formula & space group & case & functional & remark & result \\
\hline
gaseous GeF3Br⁺ & - & doublet, cation of: bromotrifluorogermane & ωB97X-D3(BJ) & - & vibrational zero-point energy 0.221 eV; lowest vibrational frequency in the harmonic approximation 77 cm^-1; highest harmonic frequency 856 cm^-1 \\
H-terminated Si(100)-(2×1), one H per surface dimer atom & - & tricarbonyl(trimethylenemethane)ruthenium adsorbed, 1.18 nm² periodic slab model & optB88-vdW//r²SCAN+rVV10 & not checked against measurements & adsorption energy of the intact molecule, negative when bound -0.52 eV \\
amorphous 1:1:4 indium-gallium-zinc oxide & - & 48 Zn atoms, quenched sample no. 1, free of defects & r²SCAN with semicore states & such values missed their lab check; a learned potential made the glass & average absolute nuclear quadrupole coupling constant C_Q of ⁶⁷Zn across all sites 19.6 MHz; mean zinc-67 quadrupolar coupling magnitude C_Q for the 38 atoms with 4 oxygen nearest neighbours 19.5 MHz; mean zinc-67 quadrupolar coupling magnitude C_Q for the 9 atoms with 5 oxygen nearest neighbours 16.8 MHz \\
MoI$_{3}$⁺ → I⁺ + MoI$_{2}$ in the gas phase & - & - & ωB97M-V//ωB97X-D3(BJ) & not checked against measurements; includes a large, rough spin-orbit shift & E$_{diss}$ at 0 K 4.23 eV \\
the reaction Al(CH2CHCH2)I* → AlI* + CH2CHCH2* on Al/Ir-terminated IrAl(110) & - & - & optB88-vdW//rev-vdW-DF2 & this method puts whole depositions too far uphill & reaction energy with each species adsorbed separately -0.38 eV \\
wurtzite CoO(0001) with 5.7 bridging OH per nm² (a model of cobalt's native oxide) & - & inhibitor layer of pyridine (bound by pyridine → pyridine*), 1.40 nm² cell & rev-vdW-DF2//r²SCAN+rVV10 & r2SCAN+rVV10 missed its lab check on layers' densities and losses; this layer may not form; this method nearly closes the oxide's gap & reaction energy per additional molecule on increasing the coverage from 0 to 0.7 nm⁻² -1.01 eV; reaction energy per additional molecule on increasing the coverage from 0.7 to 1.4 nm⁻² -1.07 eV; reaction energy per additional molecule on increasing the coverage from 1.4 to 2.1 nm⁻² -1.16 eV; reaction energy per additional molecule on increasing the coverage from 2.1 to 2.8 nm⁻² -1.34 eV; reaction energy per additional molecule on increasing the coverage from 2.8 to 3.6 nm⁻² 0.19 eV \\
clean (110) surface of RuAl & - & surface Ru atom (bonded to 6 Al and 4 Ru, and to Si of the adsorbate; 0.1 Å below the adsorbate-free surface's top heavy atom) beside intact adsorbed SiF4, adsorbate coverage of 1.00 per nm² & r²SCAN ΔSCF on r²SCAN+rVV10 geometries & its lab check passed, but had no case like this; partly dissociated, with a bond stretched by over 18%; at best metastable, as a reacted form is lower & ruthenium 3d5/2 core-electron binding energy shift (ΔCEBE) from the same level in the substrate 0.10 eV; ΔBE_initial(Ru 3d5/2) vs. substrate peak 0.10 eV; relaxation contribution to the Ru 3d5/2 chemical shift with respect to the substrate peak 0.00 eV \\
a-Al$_{2}$O$_{3}$ between molybdenum (110) contacts & - & O atom (bonded to 2 Al at 1.67 to 1.70 Å with an angle of 149°; 5.4 Å into the amorphous Al2O3 from the electrode's outer plane) in a stack & LAK ΔSCF on r²SCAN geometries & atoms' shifts narrowly missed their lab check; one small model of the interface; the stack has a lower, rebuilt form; the oxide's binding energies are probably too high & O 1s core-level binding energy referenced to E$_{F}$ and calibrated against one experimental peak 530.80 eV \\
β-Si$_{3}$N$_{4}$ & P6$_{3}$/m & Sb$_\text{Si}$ center, charge +1, atom: N with 2 Si at 1.73 to 1.74 Å and 1 Sb at 1.93 Å, 1.9 Å from the defect & r²SCAN ΔSCF & such values missed their lab check & N 1s XPS chemical shift vs. the equivalent site in the defect-free crystal 0.91 eV; N 1s binding energy minus its site-averaged value in the defect-free lattice 1.01 eV; N 1s BE shift due to initial-state effects, relative to the same lattice site in the pristine bulk 1.24 eV; screening contribution to the N 1s binding-energy shift with respect to the corresponding site in the pristine crystal -0.33 eV \\
dissociation of adsorbed SiH(CH$_{3}$)$_{3}$ into adsorbed Si(CH$_{3}$)$_{3}$ and H on Mo(110) & - & - & harmonic transition-state theory on RPBE//rev-vdW-DF2 & the path may rise further; it probably has a faster way to split; only an estimate, as no saddle converged & log10(k$_{rev}$/s⁻¹) at 300 °C, per site at unit coverages 0.3; log10 of the reaction probability per incident gas molecule at 300 °C -10.9 \\
F(O) substitutional point defect at the 180° domain wall with (010) wall plane in FE orthorhombic Pca2_1 Hf$_{0.5}$Zr$_{0.5}$O$_{2}$ & - & X$_{2}$^- mode changes sign across the DW, polar layers unshifted (locally Pbca), [001] layered cation ordering, q = +1, O_3c site at (0.25, 0.75, 0.25) in the nonpolar reference cell, 1 defect/53 Å² of DW, DW motion by O shifts across the cation plane & HSE06 on r²SCAN+rVV10 geometries & not checked against measurements & clean-wall barrier for an equal wall area 0.849 eV \\
free-standing (110) slab of tetragonal (P42/nmc) HfO$_{2}$ with 2 cation layers & - & top and bottom surfaces each with 2 H$_{2}$O added per 26 Å², Miller indices of the 3.6 × 3.6 × 5.2 Å cell & HSE06 on r²SCAN+rVV10 geometries & not checked against measurements; sensitive to the arrangement of H; the k-mesh can miss a band edge & IP (average of both sides) 6.28 eV; electron affinity referenced to the mean vacuum level of the two surfaces 0.74 eV; calculated bandgap (counting any surface states) 5.5 eV \\